Task: estimate the RPBE on r2SCAN+rVV10 geometries result for a shorted metal-ferroelectric-metal structure of Pca2_1 HfO$_{2}$(111) with Ru(0001) as top and bottom electrodes (6 cation planes thick, hcp Ru strained to fit the film, abrupt single-domain model, polarization counted from cubic fluorite, polarized from bottom to top, with one O vacancy just above cation plane 5 from the bottom (by its place in the cubic fluorite), on a site that is fourfold in the bulk, one per 45 Å², neutral cell) (remark: not checked against measurements; includes a slide or shear of the stack).
Answer: vacancy formation energy E$_{f}$ (O$_{2}$ reference at 0 K, no correction) 5.27 eV

Task: estimate the RPBE on r2SCAN+rVV10 geometries result for a shorted capacitor of polar (Pca21) Hf0.5Zr0.5O2 (111) between Rh(111) electrodes (6 cation planes thick, ordered alloy, fcc Rh strained to fit the film, abrupt single-domain model, polarization counted from cubic fluorite, polarized from bottom to top, with one O vacancy just under cation plane 3 from the bottom (by its place in the cubic fluorite), on a site that is threefold in the bulk, one per 45 Å², neutral cell) (remark: not checked against measurements; includes a local reversal of the film's polarization; the defect may be spread over several sites; includes a change in the film far from the defect; includes a slide or shear of the stack; includes the electrode's rearranging).
Answer: vacancy formation energy E$_{f}$ (O$_{2}$ reference at 0 K, no correction) 3.88 eV